Simulation summary

When the (001) face of rutile vanadium(IV) oxide (space group P4₂/mnm, tetragonal) (4.1 Å film) is calculated with DFT (LDA), the mean distance to the nearest neighbour is 1.801 Å, the distance between the film's outermost nuclei is 2.635 Å and the shortest distance between two atoms is 1.796 Å.
We ran PW91 on the (110) face of Rb₂KCrF₆ (space group Fm-3m, cubic) (9.5 Å film) and found that its largest spin moment on one atom is 2.773 μB.
We ran TPSS on Hf₂Ga (space group I4/mcm, tetragonal) and found that its density of states within about 0.4 eV of the Fermi level is 0.914 states/eV per atom.
When the (010) face of MnP-type palladium monosilicide (6.9 Å film) is calculated with DFT-PBE, the surface energy is 1.30 J/m².